First-principles data

Q: What does r2SCAN+rVV10 with HSE06 band edges give for a Nb atom occupying a Sn lattice site (NbSn) in 2H-SnS$_{2}$?
A: The E$_{ZPL}$ (hole capture, initial charge 0) is 1.37 eV, the relaxation energy for hole capture in charge state 0 is 0.29 eV, the average vibrational quantum for hole capture by a center of charge 0 is 25 meV, the lower limit of the Huang-Rhys parameter for hole capture at q = 0 is 11.9, the classical energy barrier for hole capture by multiphonon emission at charge 0 is 1.00 eV and the luminescence peak if a centre of charge 0 captures a hole radiatively is 1.08 eV.

Q: What does r2SCAN+rVV10 with HSE06 band edges give for a F atom occupying a S lattice site (FS) in Cs1 Cu1 S4 (P2$_{1}$2$_{1}$2$_{1}$) (crystallographic site 4a located at 0.18, 0.9, 0.1)?
A: The zero-phonon transition energy for electron capture by the q = 0 defect is 1.48 eV, the relaxation energy for electron capture in charge state 0 is 0.28 eV, the average phonon energy for electron capture in charge state 0 is 27 meV, the classical barrier for nonradiative electron capture in the 0 charge state is 1.27 eV, the PL peak position for radiative electron capture by the 0 charge state is 1.20 eV and the FWHM at 300 K of the luminescence from electron capture by a centre of charge 0 is 0.30 eV.

Task: estimate the r2SCAN with HSE06 band edges result for an Y-on-Ba antisite defect (YBa) in Ba2 O6 Ta1 Y1 (I4/m) (remark: further charges may be stable).
Answer: E$_{ZPL}$ (hole capture, initial charge 0) 4.66 eV, relaxation energy for hole capture in charge state 0 0.89 eV, average vibrational quantum for hole capture by a center of charge 0 71 meV, lower limit of the Huang-Rhys parameter for hole capture at q = 0 12.4, classical energy barrier for hole capture by multiphonon emission at charge 0 4.01 eV and luminescence peak if a centre of charge 0 captures a hole radiatively 3.77 eV

Task: estimate the r2SCAN with HSE06 band edges result for a N-on-Si antisite defect (NSi) in Ba1 N10 Si7 (Pc) (crystallographic site 2a located at 0.42, 0.03, 0.34) (remark: further charges may be stable).
Answer: E$_{ZPL}$ (hole capture, initial charge -2) 3.31 eV, relaxation energy for hole capture in charge state -2 1.35 eV, average vibrational quantum for hole capture by a center of charge -2 90 meV, lower limit of the Huang-Rhys parameter for hole capture at q = -2 15.1, classical energy barrier for hole capture by multiphonon emission at charge -2 0.70 eV and luminescence peak if a centre of charge -2 captures a hole radiatively 1.95 eV

Task: estimate the r2SCAN with HSE06 band edges result for an O-site vacancy (VO) in CaSiO$_{3}$-walstromite (atomic position 2i: 0.41, 0.38, 0.41) (remark: further charges may be stable).
Answer: E$_{ZPL}$ (hole capture, initial charge +1) 3.32 eV and relaxation energy for hole capture in charge state +1 3.02 eV

Q: What does r2SCAN+rVV10 with HSE06 band edges give for S vacancy in InGaS3 (Cmc21) (site 4a at 0 0.06 0.71) (remark: further charges may be stable)?
A: The zero-phonon transition energy for electron capture by the q = +1 defect is 1.53 eV, the relaxation energy for electron capture in charge state +1 is 1.05 eV, the average phonon energy for electron capture in charge state +1 is 15 meV, the lower limit on the Huang–Rhys factor for electron capture by a center of charge +1 is 68.2 and the classical barrier for nonradiative electron capture in the +1 charge state is 0.06 eV.

Q: What does DD-RSH-CAM give for a Pb atom occupying a Zn lattice site (PbZn) in Ga1 In1 O4 Zn1 (R3m) (remark: further charges may be stable)?
A: The E$_{ZPL}$ (hole capture, initial charge +1) is 3.08 eV, the relaxation energy for hole capture in charge state +1 is 1.12 eV, the average vibrational quantum for hole capture by a center of charge +1 is 66 meV, the lower limit of the Huang-Rhys parameter for hole capture at q = +1 is 17.0, the classical energy barrier for hole capture by multiphonon emission at charge +1 is 0.85 eV and the luminescence peak if a centre of charge +1 captures a hole radiatively is 1.95 eV.

Task: estimate the r2SCAN with HSE06 band edges result for As on Ge's site in MgGeAs2 (I-42d).
Answer: E$_{ZPL}$ (hole capture, initial charge 0) 0.97 eV, relaxation energy for hole capture in charge state 0 0.17 eV, average vibrational quantum for hole capture by a center of charge 0 25 meV, lower limit of the Huang-Rhys parameter for hole capture at q = 0 6.8, classical energy barrier for hole capture by multiphonon emission at charge 0 0.97 eV and luminescence peak if a centre of charge 0 captures a hole radiatively 0.81 eV

Q: What does r2SCAN with HSE06 band edges give for an O-site vacancy (v$_{\mathrm{O}}$) in palmierite-type Ba$_{3}$V$_{2}$O$_{8}$ (6c site (0, 0, 0.33)) (remark: further charges may be stable)?
A: The E$_{ZPL}$ (hole capture, initial charge +1) is 3.31 eV and the relaxation energy for hole capture in charge state +1 is 2.56 eV.

Task: estimate the r2SCAN with HSE06 band edges result for a F atom occupying an O lattice site (FO) in scheelite-type LaAsO$_{4}$.
Answer: E$_{ZPL}$ (hole capture, initial charge -1) 3.19 eV, relaxation energy for hole capture in charge state -1 1.27 eV, average vibrational quantum for hole capture by a center of charge -1 62 meV, lower limit of the Huang-Rhys parameter for hole capture at q = -1 20.5, classical energy barrier for hole capture by multiphonon emission at charge -1 0.72 eV and luminescence peak if a centre of charge -1 captures a hole radiatively 1.91 eV

Task: estimate the r2SCAN with HSE06 band edges result for a N atom occupying an O lattice site (NO) in ilmenite-type ZnSnO$_{3}$.
Answer: E$_{ZPL}$ (hole capture, initial charge -1) 2.29 eV, relaxation energy for hole capture in charge state -1 0.82 eV, average vibrational quantum for hole capture by a center of charge -1 46 meV, lower limit of the Huang-Rhys parameter for hole capture at q = -1 17.9, classical energy barrier for hole capture by multiphonon emission at charge -1 0.66 eV and luminescence peak if a centre of charge -1 captures a hole radiatively 1.47 eV

Task: estimate the r2SCAN with HSE06 band edges result for a F atom occupying an O lattice site (FO) in Ge1 Nb2 O6 (Cc) (crystallographic site 4a located at 0.06, 0.08, 0.29) (remark: further charges may be stable).
Answer: E$_{ZPL}$ (hole capture, initial charge 0) 2.26 eV, relaxation energy for hole capture in charge state 0 0.62 eV, average vibrational quantum for hole capture by a center of charge 0 82 meV, lower limit of the Huang-Rhys parameter for hole capture at q = 0 7.5, classical energy barrier for hole capture by multiphonon emission at charge 0 1.10 eV and luminescence peak if a centre of charge 0 captures a hole radiatively 1.65 eV